crystal, space group, system, theory, remark, atomic volume [Å^3/atom]
RhMnNi₂Se₈, "C2/m, no. 12", pressure: 4 GPa, rVV10, not the ground state, 18.7